First-principles data

At the LDA (VWN) level, HoSI in Pmmn, #59 shows a highest spin moment of any atom of 3.720 μB.

At the DFT-HSE06 level, a (110)-oriented slab of BaPdTe (about 11 Å thick (on the ordered crystal's own axes), with Sr for the outermost Ba) shows a calculated minimum direct band gap of 1.127 eV.

According to DFT-PBEsol, the point defect Co(Al) (site 3 of 3) in Sc2GaAl3N6 in P4mm, #99 (1 in 12) has a ΔE_sub of 3.25 eV.

At the r²SCAN+rVV10 level, Ag2Cu3F8(110) surface in C2/m, #12 (10.2 Å film) shows a magnetic moment per atom of 0.23 μ_B/atom.

According to rev-vdW-DF2, the neutral point defect W(Al) (next to 8 Al, 2 Nb and 2 Ta) in TaNbWAl9 in Fmm2, #42 (36-atom cell) has an electronic density of states near the Fermi level (within about 0.4 eV) of 0.365 states/eV per atom.

At the DFT (LDA) level, Mg3AgCu2 in P4/mmm, #123 shows an electronic density of states near the Fermi level (within about 0.4 eV) of 0.285 states/eV per atom.

At the GAM level, Au3InSbBi(010) surface in P21/m, #11 (6.1 Å film) shows a WF of 4.20 eV.

According to rVV10, Hg substituting for Al in TiAl2Br8 in C2/c (1 in 8) has a M_tot per cell of 7 μB and a highest spin moment of any atom of 1.578 μB.

At the DFT-r2SCAN level, InGa2P3(100) surface in C2, #5 (5.9 Å film) shows a calculated Eg of 0.84 eV.

According to DFT-r2SCAN, the point defect P(As) in HfRhAs in Pnma, #62 (1 in 8) (remark: doubtful) has an electronic density of states near the Fermi level (within about 0.4 eV) of 0.215 states/eV per atom.

At the DFT (LDA) level, Ga3Al2P4Sb in C2, #5 shows a calculated Eg of 0.72 eV.

At the r²SCAN-L level, a neutral P interstitial in GaAl2N2P in P3m1 (24-atom cell, from the pure elements) (remark: doubtful: it includes the strain energy of another functional's geometry) shows a formation energy E_f of 4.26 eV.

At the DFT-r2SCAN level, the point defect Re(Sb) (site 1 of 2) in hexagonal GeSb4Te7 (1 in 12) (remark: doubtful) shows a M_tot per cell of 0.444 μB and a highest spin moment of any atom of 0.224 μB.

At the DFT-HSE06 level, TaMo15 in Pm-3m shows an electronic density of states near the Fermi level (within about 0.4 eV) of 0.425 states/eV per atom.

According to DFT-PBEsol, the (110) surface of Ti2Pd3 in Cmcm (4.4 Å film) has an electronic density of states near the Fermi level (within about 0.2 eV) of 1.105 states/eV per atom.

According to DFT-r2SCAN, the point defect As(Mg) in AlB2-type MgB2 in P6/mmm, #191 (1 in 18) has an electronic density of states near the Fermi level (within about 0.4 eV) of 0.208 states/eV per atom.